At the r²SCAN level, rocksalt ZrN shows an elastic constant C44 of 127.8 GPa, a ν_H of 0.248, a longitudinal sound speed in the polycrystalline material of 8.119 km s⁻¹, a S-wave velocity of the polycrystalline material of 4.697 km s⁻¹ and a θ_D from the mean sound velocity of 676.7 K. In experiments on it, the C44 is 138 GPa (rock salt), the Poisson's ratio is 0.25 and the Debye temperature is 515 K (calorimetric). At the HSE06@PBE level, AgCsO (I4/mmm, #139) (pressurized to 4 GPa) shows a theoretical lowest direct bandgap of 2.700 eV. At the vdW-DF-cx level, TiWO4 (Pmn21, #31) (pressurized to 6 GPa) shows a DOS near E_F (about ±0.4 eV) of 0.406 states/eV per atom. At the MACE-MPA-0 (machine-learned potential) level, Sn2TaBa3O9 (P4/mmm, #123) shows a bulk modulus of 110 GPa. According to GGA-PBEsol, Hg2SeTe (R3m) (remark: without LO-TO splitting) has an ω_max(Γ) of 161 1/cm. According to PET-OMat-S+D3(BJ) (machine-learned potential), HfZrSi2O8 (I-4m2) (+2% uniaxial strain along [001]) has a strain energy of 4.819 meV atom⁻¹ and a tension-positive uniaxial stress of 6.909 GPa. At the SevenNet-0 (machine-learned potential) level, PbZrSr2O6 (I4/m, #87) shows a lowest q = 0 optical phonon frequency ν_opt (minus sign if imaginary) of -112.8 1/cm. At the GGA-PBE level, HfZrO4 (P-4m2) (-1.6% uniaxial strain along [110]) shows a m_e* of 0.89 m0. At the HSE03 level, ordered Ge0.5Si0.5O2 (Cmmm, #65) (at the lattice parameters of SnSiO4) shows a theoretical energy band gap of 2.69 eV. According to r²SCAN, a sheet of ZrPtS2Se2 (+4.5% uniaxial strain along a shortest lattice vector, other dimensions held) (remark: doubtful) has a conduction band minimum below the vacuum level of 5.34 eV. At the r²SCAN level, NiCo3Si8 (Pm-3m, #221) (uniaxial strain ∥ [110]: +2%) shows a volume of 12.7 Å³/atom. At the Tersoff (force field) level, ordered Ge0.25Si0.75 (Cm, #8) (uniaxial strain ∥ [100]: +1%) shows a strain energy of 0.900 meV atom⁻¹ and a tension-positive uniaxial stress of 1.409 GPa. According to GGA-PBEsol, Co4V3TiSi4 (Pm, #6) (uniaxial strain ∥ [100]: +0.8%) has a volume of 11.9 Å³/atom. According to GGA-PBE, HgMnBa2S4 (P4/mmm, #123) has a volume of 30.1 Å³/atom. At the r²SCAN level, AlIn2P2Sb (Imm2, #44) (uniaxial strain ∥ [001]: +2%) shows a largest Al–ligand distance in the first coordination shell of 2.641 angstrom and a ⟨ε_⊥⟩ of -0.658 %. According to PET-MAD-S 1.6 (machine-learned potential), GaCuPCl (R3m, #160) (uniaxial strain ∥ [0001]: +3%) has a volume of 20.6 Å³/atom. At the HSE06@PBE level, GeCP2H5I3 (Amm2, #38) (at the lattice parameters of SnCP2H5I3) shows a theoretical lowest direct bandgap of 2.007 eV. At the r²SCAN level, ordered Ge0.125Si0.875C (Pm, #6) (at the lattice parameters of SnSi7C8) shows a harmonic mean of the directional hole effective masses of 0.631 m0. According to GGA-PBEsol, MnNa4N2S (P4/mmm, #123) (pressurized to 1.5 GPa) has a volume of 14.7 Å³/atom. At the GGA-PBEsol level, GeSi15 (Amm2) (-2.4% biaxial strain in the (010) plane) shows a volume of 19.6 Å³/atom. According to PBE+U, V5BaRb4O15 (C2/m, #12) has a volume of 13.8 Å³/atom. At the optB88-vdW level, Pb2YNaO6 (P4/mmm, #123) (pressurized to 4 GPa) (remark: doubtful) shows a DOS near E_F (about ±0.2 eV) of 0.057 states/eV per atom. According to GGA-PBEsol, SiO2 (I41/amd, #141) has a lowest q = 0 optical phonon frequency ν_opt (minus sign if imaginary) of 336.1 1/cm, a ⟨ε_∞⟩ of 3.256, a polarization-averaged long-wavelength refractive index of 1.804 and an optical anisotropy Δn (n_e − n_o) of 0.019. When SiO2 (amorphous) is measured, the electronic permittivity is 2.098 (extrapolated from visible refractive index, refractive index dispersion) and the refractive index is 1.46 (infrared). When SiO2 (quartz (amethyst), P3121) is measured, the size of the birefringence is 0.009 (single crystal). According to GGA-PBEsol, SnSi2 (P6/mmm) has a DOS near E_F (about ±0.2 eV) of 0.549 states/eV per atom, a mean Fermi velocity ⟨v_F⟩ of 11.00 10⁵ m/s and a relative total energy (P3m1 phase taken as zero) of 201.5 meV atom⁻¹.